Simulation summary

AM05 gives the Hf-Mn-Hg compound HfMn2Hg3 (P4/mmm) a calculated E_gap of 0.00 eV.
r2SCAN+rVV10 gives SiCl4 (I-43m) (pressure: 1 GPa) a calculated E_gap of 6.23 eV.
HSE06 gives MoSe2 (molybdenum selenide) (C2/m) (lattice parameters set to MoTe2 values) a calculated E_gap of 0.00 eV. As measured, unstrained MoSe2 (layer-type, P63/mmc) has a band gap of 1.1 eV.
HSE06 predicts that Ag3NbSeTe3 (R3m) has a calculated E_gap of 1.70 eV.
LDA predicts that P (R-3m) (pressure: 6 GPa) has a calculated E_gap of 0.00 eV. Experiment gives P (A17, Cmce) at ambient pressure a band gap of 0.3 eV.
HSE06 predicts that SrMoAsO2 (P4/mmm) has a calculated E_gap of 0.00 eV.
HSE06 predicts that MgZr3O (magnesium zirconium oxide) (Cmcm) has a calculated E_gap of 0.00 eV.
PBEsol gives TiIr (Pm-3m) (at 4 GPa) a calculated E_gap of 0.00 eV. Experimentally, TiIr (phase not stated) at ambient pressure has a band gap of 0 eV (a metal, no gap).
CAM-B3LYP gives Cd4Hg2SeSTe4 (C222) (ε_biax = +0.5% in the (001) plane) a calculated E_gap of 3.12 eV.
PBEsol predicts that Li2HgSiSe4 (I-42m) has a calculated E_gap of 1.25 eV.
HSE06 gives In2GaAs3 (indium gallium arsenide) (C2/m) (pressure: 1 GPa) a calculated E_gap of 0.00 eV.
HSE12 gives MnTiSb2 (manganese titanium antimonide) (P-3m1) a calculated E_gap of 0.00 eV.
HSE06 gives the Ru-Al-Ga compound Ru6Al5Ga3 (Pm) a calculated E_gap of 0.00 eV.
HSE06 predicts that the Nb-Mo compound Nb3Mo13 (Amm2) (ε_biax = -1.6% in the (001) plane) has a calculated E_gap of 0.00 eV.
r2SCAN predicts that orthorhombic LuGaO3 has a calculated E_gap of 4.63 eV.
HSE06 gives La2MnAlSe6 (Fm-3m) a calculated E_gap of 0.00 eV.